{"formula": "(110)-oriented C1 Hf1 N2 Zr2 surface", "sg": "I4/mmm, tetragonal", "case": "9.1 Å film", "xc": "HSE06", "density of states within about 0.2 eV of the Fermi level [states/eV per atom]": 0.171}
{"formula": "In1 Pd2 Sb1 Ti2", "sg": "Fdd2, orthorhombic", "case": "neutral palladium self-interstitial (Pd_i), 24-atom cell, from the pure elements", "xc": "HSE06", "remark": "doubtful: it includes the strain energy of another functional's geometry", "formation energy [eV]": -0.41}